HSE06-D3(BJ)//r2SCAN+rVV10 with a CCSD(T) cluster correction run on OH-terminated SiO2(101) (α-cristobalite, single silanols, 4.9 OH nm⁻²), etch step (*O)SiF3 + HF(g) + NH3(g) → *OH + NH3(g) + SiF4(g) (HF breaking the last Si-O back bond, with NH3 as the proton's relay), 1.63 nm² cell (remark: not checked against measurements; a proton is already shared or passed in the adsorbed state) finished: ΔE_ads of the co-adsorbed reactant pair (negative if favorable) = -1.63 eV